Relaxed structures from a DFT study of Ti on Ga's site near the interface of amorphous Al2O3 on amorphous InGaZnO4

They can include metastable forms and reference structures, such as a clean host or a free molecule. Learned potentials proposed many of the starting structures, and made any amorphous part.

A periodic cell (Al104Ga39In40O316TiZn40, net moment 1 μB), relaxed in HSE06:
540
Lattice="11 11 0 -11 11 0 0 0 25.6374" pbc="T T T"
O -3.414 9.445 0.236
O 7.59 9.476 0.216
O 0.253 9.915 0.241
O 0.271 20.898 0.22
Ga -2.678 3.74 0.282
In 2.588 3.944 0.47
Ti -2.822 14.643 0.483
In 2.587 14.969 0.502
O -5.292 7.184 0.64
O 5.686 7.233 0.602
Zn -4.15 11.189 0.588
Zn 6.914 11.236 0.643
Zn -7.434 11.527 0.664
Zn 3.535 11.563 0.661
O -1.997 5.314 1.047
In 3.572 7.525 1.04
Ga -5.289 16.362 1.016
Ga -5.302 5.31 1.08
In -0.028 6.128 1.131
In -7.41 7.523 1.075
O 1.398 7.714 1.095
In -1.591 9.068 1.086
O 1.395 18.701 1.119
In -1.584 20.072 1.052
O 3.864 5.39 1.244
O -4.925 14.178 1.162
O 5.842 14.235 1.179
O -1.955 16.251 1.176
In -0.033 17.128 1.175
O 3.846 16.404 1.307
O -1.908 2.678 1.605
Zn -0.001 2.876 1.597
O -7.653 9.775 1.562
O 3.346 9.823 1.571
O -7.868 13.22 1.614
O 3.051 13.221 1.639
O 0.416 0.951 1.712
Zn -0.008 13.878 1.672
Zn -9.529 9.64 1.813
Zn 1.469 9.654 1.818
O 0.393 11.94 1.762
O -1.917 13.626 1.78
O 0.948 4.452 2.157
O -5.27 11.27 2.223
O 0.934 15.467 2.211
O 5.83 11.291 2.321
O -1.324 7.498 2.524
O 8.833 10.566 2.481
O -1.313 18.546 2.533
O -2.156 10.494 2.6
Ga -5.14 13.051 2.559
Ga 5.829 13.112 2.569
O -4.604 16.575 2.822
O -4.592 5.577 2.866
Zn -2.544 5.772 2.897
O 4.308 7.703 3.04
Zn -2.521 16.794 2.993
O -6.654 7.707 3.089
Ga -0.595 11.273 3.148
Ga 10.4 11.29 3.079
In -6.664 9.885 3.42
In 4.291 9.876 3.448
Ga -8.094 13.011 3.409
Ga 2.861 13.019 3.44
Zn -2.128 2.858 3.513
O 0.446 9.688 3.499
O 0.447 20.731 3.496
O 1.111 6.688 3.662
Zn -2.128 13.777 3.689
O 1.106 17.719 3.731
O 7.185 13.053 3.812
Ga 1.405 4.85 3.933
Ga -0.217 7.931 3.947
O -3.833 12.94 3.861
O -6.339 13.65 3.86
O 4.617 13.667 3.879
Zn -5.945 15.648 3.963
Zn 5.018 15.687 3.987
Ga 1.37 15.87 3.992
Ga -0.211 18.984 3.953
In 7.396 10.908 4.114
O -8.044 11.334 4.091
O 2.928 11.341 4.128
O -1.702 4.558 4.246
Zn 2.914 7.103 4.246
In 6.03 7.32 4.25
O 1.7 2.986 4.343
In -4.936 7.349 4.329
In -3.494 10.863 4.3
O -1.673 15.507 4.317
Zn 2.934 18.117 4.289
O -4.921 9.413 4.403
O 6.053 9.374 4.382
O 1.659 13.995 4.382
O -0.852 1.462 4.474
O 3.264 5.167 4.534
O -0.864 12.39 4.588
O 3.23 16.172 4.58
Zn -9.33 10.186 5.026
Zn 1.64 10.151 5.029
O -3.081 17.882 4.96
O -3.085 6.936 5.101
O -7.984 8.832 5.145
O 3.015 8.811 5.117
O 8.766 10.075 5.482
Ga -5.238 13.363 5.512
Ga 5.712 13.403 5.503
O -4.775 15.171 5.51
O 6.182 15.203 5.531
Zn 0.169 2.942 5.657
O -0.312 8.063 5.734
O -2.184 10.07 5.716
Zn 0.142 13.906 5.692
O -0.363 19.112 5.746
O 0.896 4.881 5.841
O 6.579 11.87 5.925
O 0.866 15.898 5.908
In -2.737 5.013 5.955
In -2.749 16.012 5.977
O -5.94 6.839 6.134
O 5.114 6.821 6.109
O -4.32 11.89 6.064
In 2.826 4.009 6.329
In 2.8 15.024 6.382
In 9.799 11.535 6.47
In -2.345 19.229 6.529
O -6.829 13.304 6.559
O 4.15 13.309 6.588
Zn 0.332 6.496 6.711
In -2.245 8.202 6.706
O -10.154 10.732 6.715
Zn 0.294 17.544 6.721
O 0.907 10.709 6.751
In -1.154 11.494 6.752
In 3.916 8.27 6.92
O -1.234 2.591 7.028
In -7.092 8.319 6.954
Zn -8.225 11.929 7.124
Zn 2.761 11.914 7.101
O -1.245 13.582 7.109
O 1.525 2.525 7.175
O 1.51 13.523 7.203
O -6.809 10.405 7.332
O 4.191 10.367 7.288
Zn -5.354 5.392 7.385
O -1.539 6.225 7.378
Zn -5.351 16.392 7.396
O -1.613 17.327 7.365
O 1.82 7.633 7.587
O 1.742 18.7 7.626
In 6.385 10.812 7.653
O -3.558 4.425 7.785
O 7.075 8.807 7.781
In -4.538 10.821 7.792
O -3.56 15.441 7.806
O -3.926 8.8 7.868
Ga 0.876 9.23 7.883
Ga 0.842 20.318 7.924
O 4.001 4.489 7.972
O 4.003 15.481 8.011
O 8.454 11.418 8.124
O -2.506 11.418 8.414
O -0.823 8.878 8.486
In 8.102 13.544 8.485
Ga -6.585 13.726 8.536
In -2.91 13.572 8.552
Ga 4.429 13.703 8.559
O -4.918 12.911 8.665
O 6.098 12.877 8.66
O -0.839 20.082 8.679
In 0.268 3.013 8.798
In 0.261 14.04 8.819
Zn -2.412 5.481 9.019
O 4.233 8.308 9.021
Zn -2.45 16.556 9.014
O -6.786 8.332 9.056
O 3.363 12.138 9.1
O -7.662 12.195 9.129
Ga -7.097 10.232 9.213
Ga 3.912 10.196 9.177
O -5.082 6.1 9.281
O 5.939 6.105 9.298
O 1.998 9.732 9.334
O -9.005 9.784 9.358
O -0.016 12.078 9.486
O -0.018 1.1 9.559
O -1.554 3.755 9.626
Zn 2.28 7.579 9.57
In 6.319 8.145 9.628
O -1.534 14.855 9.646
Zn 2.266 18.598 9.585
In -4.692 8.121 9.678
O 5.729 10.362 9.779
O -5.318 10.423 9.866
O 1.686 3.913 9.994
In 9.39 10.906 9.951
O 1.663 14.914 10.039
Ga -1.007 7.922 10.081
Zn 1.691 11.502 10.08
O -2.649 7.033 10.221
Zn -9.323 11.516 10.166
O -2.668 18.099 10.233
Ga -0.993 18.926 10.175
Ga 4.723 5.296 10.399
O 0.502 6.952 10.405
In -1.597 11.203 10.44
O -6.467 14.438 10.369
O 4.507 14.426 10.378
Ga 4.697 16.284 10.36
O 0.496 17.933 10.416
Zn 6.157 12.211 10.557
Zn -4.952 12.354 10.575
O 8.105 12.459 10.588
O -3.013 12.72 10.682
O 3.237 6.432 10.774
O 3.213 17.413 10.776
Ga 2.871 3.031 11.172
Ga 2.863 14.024 11.198
O -1.25 9.356 11.285
O -1.236 20.393 11.333
In 1.225 5.355 11.588
In 1.211 16.343 11.634
In -1.807 2.82 11.707
O -8.822 12.439 11.735
O 2.172 12.405 11.679
In -1.829 14.055 11.719
O -7.613 9.356 11.868
O 3.394 9.363 11.864
O -5.558 5.923 12.025
Zn -3.445 6.246 11.959
Ga -6.78 7.511 11.99
Ga 4.236 7.524 12.003
O -5.102 8.469 11.954
O 5.906 8.484 11.988
Zn -3.488 17.367 11.992
O 5.442 5.939 12.056
O -0.06 3.719 12.178
O 5.274 12.213 12.245
O -5.772 12.224 12.28
O -0.033 14.695 12.302
O -2.869 4.495 12.4
Zn -5.979 10.326 12.37
Zn 4.996 10.332 12.436
O 2.857 4.274 12.495
O -0.9 12.024 12.539
O -2.898 15.635 12.457
O 2.83 15.236 12.55
O -0.842 1.144 12.845
Ga 0.91 12.245 12.987
Ga 0.983 1.301 13.116
Ga -1.199 8.885 13.083
Ga -1.199 19.961 13.131
O -2.705 7.738 13.205
O -2.699 18.791 13.245
Ga 2.278 9.102 13.332
O 0.543 8.244 13.425
Ga -8.704 9.126 13.357
Zn 4.362 15.891 13.433
Zn 4.349 4.895 13.465
O 3.264 7.358 13.53
O 3.266 18.348 13.524
O 0.55 19.3 13.454
O 0.624 5.584 13.669
Ga -5.043 13.032 13.714
Ga 5.946 13.034 13.71
O 0.581 16.632 13.654
Ga -4.315 8.422 13.765
Ga 6.689 8.458 13.805
O -3.183 13.204 13.78
O 7.795 13.186 13.82
Al 0.01 3.987 13.927
O 1.487 10.737 13.89
O -9.442 10.773 13.95
O -5.12 14.831 14.032
O 5.883 14.84 14.024
Al -3.233 4.052 14.068
O -4.737 10.177 14.069
O 6.24 10.204 14.1
Al 0.066 15.012 14.102
Al -3.26 15.094 14.093
O 0.886 13.442 14.332
O 1.031 2.629 14.358
O -1.496 9.951 14.544
O 9.49 9.947 14.626
Al 0.652 6.959 14.667
Al 0.647 17.995 14.672
O -1.519 3.86 14.845
In -1.695 12.067 14.759
In 9.306 12.066 14.823
O -1.575 14.848 14.857
O -3.527 5.571 15.039
O -7.891 9.221 15.128
O 3.081 9.239 15.112
O -3.549 16.603 15.071
O -5.26 7.592 15.215
O 5.736 7.628 15.249
Al -7.354 7.494 15.334
Al 3.638 7.52 15.345
O 4.135 5.712 15.365
O -5.661 12.449 15.395
O 5.312 12.456 15.39
O 4.128 16.682 15.354
O -0.81 7.237 15.592
Al 1.906 10.439 15.639
O -0.796 18.244 15.634
Al -9.039 10.44 15.693
Al -4.81 10.917 15.673
Al 6.182 10.943 15.701
Al -5.167 5.667 15.82
O 1.976 6.771 15.765
O 3.06 14.38 15.821
O 1.978 17.763 15.757
O 3.082 3.418 15.865
Al -5.176 16.717 15.867
Al -1.182 8.979 16.016
O 0.674 15.252 16.032
Al 1.402 2.547 16.122
Al 2.482 5.064 16.14
Al -2.366 6.485 16.065
Al 1.384 13.505 16.073
Al 2.454 16.034 16.082
Al -2.361 17.501 16.076
Al -1.169 19.98 16.088
O -3.163 11.303 16.207
O 7.821 11.308 16.248
O -2.816 8.254 16.343
O -8.757 12.018 16.321
O 2.219 11.986 16.313
O -0.465 1.887 16.433
O 0.705 4.278 16.369
O 8.186 8.252 16.381
O 0.438 9.667 16.38
O -0.508 12.87 16.446
Al -6.395 13.764 16.427
Al 4.583 13.754 16.43
O 0.468 20.67 16.39
Al -1.151 3.585 16.683
Al -1.213 14.564 16.668
O -5.475 9.737 16.786
O 5.526 9.764 16.818
O -5.255 15.113 16.792
O 5.742 15.091 16.788
Al -4.493 8.206 16.922
Al 6.51 8.234 16.956
O -2.073 5.138 17.201
O -2.94 13.805 17.239
O 8.079 13.803 17.231
O -2.082 16.143 17.208
O -4.333 6.382 17.349
O -7.043 7.651 17.293
O 3.961 7.684 17.303
O -4.355 17.406 17.392
Al -3.713 4.309 17.622
Al -3.722 15.321 17.636
O -8.279 10.163 17.685
O 2.711 10.164 17.713
Al -6.819 9.3 17.836
Al -3.102 12.144 17.763
Al 7.899 12.159 17.794
O 2.59 5.237 17.902
Al 4.181 9.329 17.862
O -6.704 12.932 17.933
O 4.27 12.926 17.942
O 2.504 16.196 17.854
O 1.533 2.552 18.111
Al 0.97 9.582 18.097
O 1.516 13.579 18.052
Al 0.977 20.581 18.1
Al 2.612 12.043 18.155
Al -8.368 12.058 18.156
Al 2.72 17.864 18.325
Al 2.75 6.901 18.365
O -0.71 3.494 18.53
Al 1.125 4.332 18.518
O -0.692 14.513 18.489
O 1.372 7.948 18.572
O -0.807 9.095 18.592
O -4.517 11.523 18.627
O 1.368 18.942 18.562
O -0.819 20.087 18.563
Al -0.108 1.797 18.708
O -4.278 8.481 18.7
O 6.745 8.51 18.732
O 6.478 11.55 18.663
Al -0.127 12.795 18.655
Al 1.144 15.299 18.652
O 0.852 11.217 18.832
O -1.685 11.817 18.755
O 9.33 11.813 18.761
O 0.095 5.757 18.861
O -10.14 11.192 18.86
O 0.11 16.741 18.89
Al -3.804 6.774 19.14
Al -1.546 5.045 19.22
Al -1.551 16.047 19.222
Al -3.797 17.795 19.16
O -3.543 4.737 19.331
O -2.072 6.83 19.334
Al -0.317 7.435 19.277
O -3.536 15.739 19.34
O -2.06 17.831 19.338
Al -0.308 18.431 19.279
Al -5.879 12.502 19.464
Al 5.093 12.5 19.488
O -6.463 9.336 19.619
O 4.553 9.355 19.637
Al -1.526 10.308 19.658
Al 9.483 10.301 19.659
Al -4.63 9.954 19.776
Al 6.376 9.98 19.807
O -7.663 11.878 19.88
O 3.327 11.864 19.902
O 3.448 17.728 19.936
O 3.472 6.772 19.977
O 1.844 4.279 20.311
O -5.063 6.38 20.337
O 5.952 6.39 20.356
O 0.441 12.933 20.448
O -5.012 13.793 20.442
O 1.866 15.243 20.352
O 0.44 1.897 20.491
O -3.019 10.152 20.487
O 7.994 10.192 20.512
O 5.966 13.808 20.453
Al -6.166 7.755 20.727
Al -10.033 11.181 20.743
Al 0.955 11.215 20.72
Al 4.86 7.772 20.761
O 2.015 9.759 20.83
Al -4.851 15.617 20.781
Al 6.143 15.624 20.784
O -1.231 4.712 20.949
O -8.936 9.742 20.851
Al -7.251 10.464 20.927
O -5.437 11.342 20.856
O 5.569 11.358 20.9
O -1.23 15.702 20.95
Al 2.939 5.477 21.039
O 0.093 7.468 21.004
Al 3.72 10.426 20.969
O 0.11 18.464 21.001
O -0.585 10.408 21.096
Al 2.943 16.473 21.059
O -0.563 21.352 21.095
Al 1.308 3.03 21.442
O -4.812 8.77 21.436
O 6.214 8.793 21.459
Al 1.283 14.008 21.493
O 4.361 4.56 21.623
O 4.37 15.575 21.64
Al 0.068 5.777 21.81
Al 1.639 8.184 21.759
Al -4.396 12.646 21.803
Al 6.593 12.677 21.804
Al 0.053 16.775 21.818
Al 1.66 19.157 21.774
O -7.389 8.217 22.003
O 3.615 8.361 21.98
O 1.843 6.314 22.146
Al -3.418 9.602 22.114
Al 7.596 9.636 22.137
O -2.741 13.335 22.235
O 8.253 13.354 22.233
O 1.821 17.272 22.158
O -3.819 4.855 22.297
O -3.824 15.861 22.288
Al -2.135 4.2 22.385
Al -2.142 15.203 22.399
O 0.993 11.483 22.527
O -8.319 13.44 22.475
O 2.679 13.475 22.513
O 0.474 4.004 22.625
O -10.004 11.426 22.554
O -7.148 10.919 22.73
O 0.431 14.979 22.659
O 3.849 10.962 22.765
Al -0.409 10.256 22.873
Al -6.867 14.347 22.892
Al 4.138 14.373 22.92
Al -0.397 21.219 22.881
O -1.954 9.073 22.979
O 9.05 9.074 22.997
O -4.038 11.079 22.964
O 7.015 11.133 23.012
O -1.203 5.939 23.092
O -5.393 13.393 23.094
O 5.598 13.386 23.127
O -1.215 16.946 23.087
O 0.748 8.871 23.267
Al -8.535 11.845 23.3
Al 2.45 11.874 23.31
O 0.752 19.825 23.276
O 5.023 6.537 23.492
O -5.964 6.436 23.612
Al -6.853 7.896 23.631
Al 4.143 7.998 23.605
Al -4.417 5.752 23.71
Al -5.663 10.812 23.687
Al 5.352 10.896 23.713
Al -4.463 16.786 23.666
Al -1.713 7.464 23.756
Al 8.682 12.702 23.843
Al -1.725 18.459 23.765
Al -2.269 12.763 23.859
O -1.679 3.532 24.175
O -3.411 7.153 24.183
O -5.633 9.116 24.236
O 5.376 9.187 24.226
O -1.009 11.534 24.174
O 9.982 11.521 24.175
O -1.729 14.564 24.183
O -3.428 18.163 24.182
Al 0.106 3.925 24.307
Al 0.051 14.934 24.348
O 2.831 8.095 24.744
O -6.949 14.434 24.666
O 4.062 14.49 24.686
O 2.833 19.033 24.763
Al 1.034 8.412 25
O -8.849 11.529 24.961
O 2.114 11.569 24.969
Al -5.284 13.63 24.968
Al 5.719 13.67 25.025
O -4.435 15.637 25.036
Al 1.044 19.374 25.009
O -4.302 4.6 25.097
O -3.505 12.885 25.133
O 1.01 5.121 25.205
O -0.733 7.67 25.226
Al -4.435 8.207 25.182
Al 6.561 8.253 25.157
O -5.829 11.805 25.159
O 5.192 11.838 25.224
O 7.505 12.966 25.17
O 0.996 16.112 25.235
O -0.743 18.648 25.237
O 0.576 2.56 25.312
O 0.481 13.567 25.372
Al 0.44 0.731 25.476
Al 0.409 11.746 25.512
